With r2SCAN+U+rVV10, we obtain for K3Mo2Cl9 (P63/m) a paramagnetic Curie temperature θp of -391 K.
With r2SCAN, we obtain for tetragonal Al₄Cr₂Hf (#139) a paramagnetic Curie temperature θp of -1870 K.
With r2SCAN+U+rVV10, we obtain for MnZrF6 (C2/m) a paramagnetic Curie temperature θp of -1.2 K.
With r2SCAN, we obtain for cubic PaGdBa₂O₆ (#225) a paramagnetic Curie temperature θp of -1.5 K.
With r2SCAN+U, we obtain for Zn2Mn(PO4)2 (P-1) a paramagnetic Curie temperature θp of 0.23 K.
With r2SCAN, we obtain for trigonal RuRhF₆ (#149) a paramagnetic Curie temperature θp of -0.19 K.
Calculations on orthorhombic CoGdKO₃ (#63) with r2SCAN yield a paramagnetic Curie temperature θp of -131 K.
Calculations on monoclinic Cu₄Gd₄K₂S₉ (#12) with r2SCAN yield a paramagnetic Curie temperature θp of -15 K.